At the DFT-r2SCAN level, ScPtAlSi (space group C2/m) shows an electric field gradient V_zz at Sc of -2.56 ×10²¹ V/m², an EFG asymmetry parameter η at the Sc site of 0.96, an absolute value of eQV_zz/h at the scandium nucleus of 13.6 MHz, a max. NQR freq. (Sc) of 2.63 MHz, an electric field gradient V_zz at Al of 0.87 ×10²¹ V/m² and an EFG asymmetry parameter η at the Al site of 0.53.

At the DFT-r2SCAN level, Cu2Se (space group P4212) shows an electric field gradient V_zz at Cu of -4.66 ×10²¹ V/m², an EFG asymmetry parameter η at the Cu site of 0.65, an absolute value of eQV_zz/h at the copper nucleus of 24.8 MHz, a max. NQR freq. (Cu) of 13.2 MHz, an electric field gradient V_zz at Se of 2.45 ×10²¹ V/m² and an EFG asymmetry parameter η at the Se site of 0.00.

According to DFT-r2SCAN, Zn4Au3PdCa2 (space group P-4m2) has an electric field gradient V_zz at Ca of 1.28 ×10²¹ V/m², an EFG asymmetry parameter η at the Ca site of 0.00, an absolute value of eQV_zz/h at the calcium nucleus of 1.27 MHz, a max. NQR freq. (Ca) of 0.271 MHz, an electric field gradient V_zz at Pd of 4.03 ×10²¹ V/m² and an EFG asymmetry parameter η at the Pd site of 0.00.

According to DFT-r2SCAN, In2ZnAgBa (space group Imm2) has an electric field gradient V_zz at Zn of 2.57 ×10²¹ V/m², an EFG asymmetry parameter η at the Zn site of 0.86, an absolute value of eQV_zz/h at the zinc nucleus of 7.59 MHz and a max. NQR freq. (Zn) of 2.05 MHz.

At the DFT-r2SCAN level, ScVAl (space group Imma) shows an electric field gradient V_zz at Sc of -1.82 ×10²¹ V/m², an EFG asymmetry parameter η at the Sc site of 0.12, an absolute value of eQV_zz/h at the scandium nucleus of 9.66 MHz, a max. NQR freq. (Sc) of 2.07 MHz, an electric field gradient V_zz at V of 2.44 ×10²¹ V/m² and an EFG asymmetry parameter η at the V site of 0.93.

According to DFT-r2SCAN, Al2AuPtZr2 (space group P-6m2) has an electric field gradient V_zz at Zr of -8.36 ×10²¹ V/m², an EFG asymmetry parameter η at the Zr site of 0.00, an absolute value of eQV_zz/h at the zirconium nucleus of 35.6 MHz and a max. NQR freq. (Zr) of 10.7 MHz.

According to r2SCAN+rVV10, LaBa2GeS5 (space group Cmc21) has an electric field gradient V_zz at La of 7.18 ×10²¹ V/m², an EFG asymmetry parameter η at the La site of 0.01, an absolute value of eQV_zz/h at the lanthanum nucleus of 35.7 MHz, a max. NQR freq. (La) of 7.66 MHz, an electric field gradient V_zz at Ge of -9.51 ×10²¹ V/m² and an EFG asymmetry parameter η at the Ge site of 0.29.

At the DFT-r2SCAN level, Zn2RhNi (space group P4/mmm) shows an electric field gradient V_zz at Ni of 1.01 ×10²¹ V/m², an EFG asymmetry parameter η at the Ni site of 0.00, an absolute value of eQV_zz/h at the nickel nucleus of 3.97 MHz, a max. NQR freq. (Ni) of 1.98 MHz, an electric field gradient V_zz at Rh of -1.00 ×10²¹ V/m² and an EFG asymmetry parameter η at the Rh site of 0.00.

According to DFT-r2SCAN, CuY2S4 (space group P21/m) has an electric field gradient V_zz at Cu of 4.18 ×10²¹ V/m², an EFG asymmetry parameter η at the Cu site of 0.73, an absolute value of eQV_zz/h at the copper nucleus of 22.3 MHz and a max. NQR freq. (Cu) of 12.1 MHz.

According to DFT-r2SCAN, RuCa2O4 (space group I4/mmm) has an electric field gradient V_zz at Ca of -3.34 ×10²¹ V/m², an EFG asymmetry parameter η at the Ca site of 0.00, an absolute value of eQV_zz/h at the calcium nucleus of 3.29 MHz, a max. NQR freq. (Ca) of 0.705 MHz, an electric field gradient V_zz at Ru of -1.58 ×10²¹ V/m² and an EFG asymmetry parameter η at the Ru site of 0.00.

At the r2SCAN+rVV10 level, Ba2ZnSb2 (space group Cmc21) shows an electric field gradient V_zz at Zn of -2.28 ×10²¹ V/m², an EFG asymmetry parameter η at the Zn site of 0.50, an absolute value of eQV_zz/h at the zinc nucleus of 6.72 MHz and a max. NQR freq. (Zn) of 1.93 MHz.

According to r2SCAN+U, BaMnPO4F2 (space group P21/c) has an electric field gradient V_zz at Ba of -7.48 ×10²¹ V/m², an EFG asymmetry parameter η at the Ba site of 0.95, an absolute value of eQV_zz/h at the barium nucleus of 42.7 MHz, a max. NQR freq. (Ba) of 24.4 MHz, an electric field gradient V_zz at P of -2.48 ×10²¹ V/m² and an EFG asymmetry parameter η at the P site of 0.23.

At the r2SCAN+U level, Sr2BiFeO6 (space group I4/m) shows an electric field gradient V_zz at Sr of -6.10 ×10²¹ V/m², an EFG asymmetry parameter η at the Sr site of 0.00, an absolute value of eQV_zz/h at the strontium nucleus of 45.0 MHz, a max. NQR freq. (Sr) of 7.50 MHz, an electric field gradient V_zz at Bi of 2.63 ×10²¹ V/m² and an EFG asymmetry parameter η at the Bi site of 0.00.

According to r2SCAN+U, RhNi3Rb2F12 (space group R-3m) has an electric field gradient V_zz at Rb of 0.42 ×10²¹ V/m², an EFG asymmetry parameter η at the Rb site of 0.00, an absolute value of eQV_zz/h at the rubidium nucleus of 1.35 MHz, a max. NQR freq. (Rb) of 0.673 MHz, an electric field gradient V_zz at Ni of 2.91 ×10²¹ V/m² and an EFG asymmetry parameter η at the Ni site of 0.22.

According to DFT-r2SCAN, SrBaSi2 (space group Pmc21) has an electric field gradient V_zz at Ba of -7.87 ×10²¹ V/m², an EFG asymmetry parameter η at the Ba site of 0.60, an absolute value of eQV_zz/h at the barium nucleus of 44.9 MHz, a max. NQR freq. (Ba) of 23.8 MHz, an electric field gradient V_zz at Sr of 5.70 ×10²¹ V/m² and an EFG asymmetry parameter η at the Sr site of 0.19.

At the DFT-r2SCAN level, RhNi5Fe6 (space group Cmmm) shows an electric field gradient V_zz at Rh of 1.06 ×10²¹ V/m² and an EFG asymmetry parameter η at the Rh site of 0.45.

According to DFT-r2SCAN, TcRb2Cl2F4 (space group C2/m) has an electric field gradient V_zz at F of 11.1 ×10²¹ V/m² and an EFG asymmetry parameter η at the F site of 0.10.

At the DFT-r2SCAN level, PtSrGe2 (space group Cmcm) shows an electric field gradient V_zz at Sr of 2.29 ×10²¹ V/m², an EFG asymmetry parameter η at the Sr site of 0.20, an absolute value of eQV_zz/h at the strontium nucleus of 16.9 MHz and a max. NQR freq. (Sr) of 2.80 MHz.

At the DFT-r2SCAN level, Rh2CaGe (space group P63/mmc) shows an electric field gradient V_zz at Rh of -7.19 ×10²¹ V/m² and an EFG asymmetry parameter η at the Rh site of 0.93.

At the DFT-r2SCAN level, AcHSe (space group P63/mmc) shows an electric field gradient V_zz at Ac of 18.3 ×10²¹ V/m², an EFG asymmetry parameter η at the Ac site of 0.00, an electric field gradient V_zz at H of -0.34 ×10²¹ V/m², an EFG asymmetry parameter η at the H site of 0.00, an absolute value of eQV_zz/h at the hydrogen nucleus of 0.024 MHz and a max. NQR freq. (H) of 0.018 MHz.

At the DFT-r2SCAN level, AlNi9Cr2 (space group P4/mmm) shows an electric field gradient V_zz at Cr of 0.46 ×10²¹ V/m², an EFG asymmetry parameter η at the Cr site of 0.00, an absolute value of eQV_zz/h at the chromium nucleus of 1.68 MHz, a max. NQR freq. (Cr) of 0.840 MHz, an electric field gradient V_zz at Al of -0.07 ×10²¹ V/m² and an EFG asymmetry parameter η at the Al site of 0.00.

At the DFT-r2SCAN level, Ga2ZnNi3 (space group P4/mmm) shows an electric field gradient V_zz at Zn of 0.51 ×10²¹ V/m², an EFG asymmetry parameter η at the Zn site of 0.00, an absolute value of eQV_zz/h at the zinc nucleus of 1.51 MHz, a max. NQR freq. (Zn) of 0.453 MHz, an electric field gradient V_zz at Ga of -0.40 ×10²¹ V/m² and an EFG asymmetry parameter η at the Ga site of 0.00.

According to DFT-r2SCAN, Fe4MnTi3 (space group P4/mmm) has an electric field gradient V_zz at Mn of 3.87 ×10²¹ V/m², an EFG asymmetry parameter η at the Mn site of 0.00, an absolute value of eQV_zz/h at the manganese nucleus of 30.8 MHz and a max. NQR freq. (Mn) of 9.25 MHz.

At the r2SCAN+rVV10 level, WK2Se4 (space group Pnma) shows an electric field gradient V_zz at W of 3.94 ×10²¹ V/m² and an EFG asymmetry parameter η at the W site of 0.27.

At the DFT-r2SCAN level, Mo5Fe (space group Cmmm) shows an electric field gradient V_zz at Fe of -0.55 ×10²¹ V/m² and an EFG asymmetry parameter η at the Fe site of 0.99.

At the DFT-r2SCAN level, Y4Ga3 (space group R-3) shows an electric field gradient V_zz at Ga of 4.34 ×10²¹ V/m², an EFG asymmetry parameter η at the Ga site of 0.58, an absolute value of eQV_zz/h at the gallium nucleus of 17.9 MHz and a max. NQR freq. (Ga) of 9.46 MHz.

According to r2SCAN+rVV10, LiSO3Br (space group C2/m) has an electric field gradient V_zz at Li of 0.095 ×10²¹ V/m², an EFG asymmetry parameter η at the Li site of 0.30, an absolute value of eQV_zz/h at the lithium nucleus of 0.092 MHz, a max. NQR freq. (Li) of 0.046 MHz, an electric field gradient V_zz at S of 3.27 ×10²¹ V/m² and an EFG asymmetry parameter η at the S site of 0.32.

According to DFT-r2SCAN, RhPbCsF6 (space group Imma) has an electric field gradient V_zz at Cs of 5.92 ×10²¹ V/m², an EFG asymmetry parameter η at the Cs site of 0.14, an absolute value of eQV_zz/h at the cesium nucleus of 0.491 MHz, a max. NQR freq. (Cs) of 0.105 MHz, an electric field gradient V_zz at Pb of -19.2 ×10²¹ V/m² and an EFG asymmetry parameter η at the Pb site of 0.72.

At the DFT-r2SCAN level, CoHfLa2 (space group Pnma) shows an electric field gradient V_zz at La of 9.47 ×10²¹ V/m², an EFG asymmetry parameter η at the La site of 0.91, an absolute value of eQV_zz/h at the lanthanum nucleus of 47.1 MHz, a max. NQR freq. (La) of 9.21 MHz, an electric field gradient V_zz at Hf of -19.2 ×10²¹ V/m² and an EFG asymmetry parameter η at the Hf site of 0.24.

At the DFT-r2SCAN level, Au2Na4AsP (space group Amm2) shows an electric field gradient V_zz at As of -8.62 ×10²¹ V/m², an EFG asymmetry parameter η at the As site of 0.13, an absolute value of eQV_zz/h at the arsenic nucleus of 64.8 MHz, a max. NQR freq. (As) of 32.5 MHz, an electric field gradient V_zz at P of -3.36 ×10²¹ V/m² and an EFG asymmetry parameter η at the P site of 0.40.

According to r2SCAN+rVV10, Cu2RbI3 (space group Pnma) has an electric field gradient V_zz at Rb of 1.65 ×10²¹ V/m², an EFG asymmetry parameter η at the Rb site of 0.93, an absolute value of eQV_zz/h at the rubidium nucleus of 5.34 MHz, a max. NQR freq. (Rb) of 3.03 MHz, an electric field gradient V_zz at Cu of 1.66 ×10²¹ V/m² and an EFG asymmetry parameter η at the Cu site of 0.75.

At the r2SCAN+rVV10 level, C3H3AgN2 (space group Pbca) shows an electric field gradient V_zz at Ag of -25.5 ×10²¹ V/m² and an EFG asymmetry parameter η at the Ag site of 0.20.